Computed values

PBEsol run on SnGe3 [P-6m2], Ga substituting for Ge (site 4 of 6), 1 in 36 finished: ΔE_sub = 0.15 eV
BLYP run on IrGe2 [Fm-3m], Ga dopant on a Ge site, on 1 of 16 sublattice sites (remark: doubtful: it includes the strain energy of another functional's geometry) finished: ΔE_sub = -0.43 eV
vdW-DF-cx run on Ba2HfTe4 [P21/m], V substituting for Hf, 1 in 4 finished: ΔE_sub = 1.76 eV
BEEF-vdW run on PdNi2B [Cmcm], Ga substituting for B, 1 in 6 finished: ΔE_sub = 0.50 eV
PBEsol run on HfWSi [Pnma], Ir dopant on a W site, on 1 of 8 sublattice sites finished: ΔE_sub = -0.16 eV
r2SCAN run on tau-manganese aluminum [P4/mmm], Ag dopant on a Mn site, on 1 of 16 sublattice sites finished: ΔE_sub = 1.00 eV
r2SCAN run on La4PtSeS2 [P2/m], Te dopant on a Se site, on 1 of 4 sublattice sites finished: ΔE_sub = 1.17 eV
optB88-vdW run on BaAuZn2Si [I4mm], In dopant on a Zn site, on 1 of 10 sublattice sites (remark: doubtful: it includes the strain energy of another functional's geometry) finished: ΔE_sub = 0.11 eV
r²SCAN+rVV10 run on Ti2Pt3Ni3 [Pmmm], Hf dopant on a Ti site, on 1 of 8 sublattice sites (remark: doubtful: it includes the strain energy of another functional's geometry) finished: ΔE_sub = -0.36 eV
HSE06 run on CsSr2Nb3O10 [P4/mmm], Ir substituting for Nb (6-fold site), 1 in 6 (remark: doubtful: it includes the strain energy of another functional's geometry) finished: ΔE_sub = 7.74 eV
r2SCAN run on spinel titanium disulphide, Ba dopant on a Ti site, on 1 of 16 sublattice sites (remark: doubtful) finished: ΔE_sub = 2.50 eV
PBEsol run on PdAsS [P2_13], P dopant on a S site, on 1 of 8 sublattice sites finished: ΔE_sub = 0.19 eV